DFT results

r2SCAN+rVV10 gives a short-circuited Ru(0001)/Hf$_{0.5}$Zr$_{0.5}$O$_{2}$(001)/Ru(0001) capacitor with a polar Pca2_1 film (single-domain ordered-alloy slab with 8 cation planes, hexagonal close-packed ruthenium strained to match it, abrupt contacts, P = 0 for cubic fluorite) (remark: not checked against measurements; the electrode is strained by up to 5.9%) a P$_{z}$(film center)/P$_{z}$(bulk) of 107 %.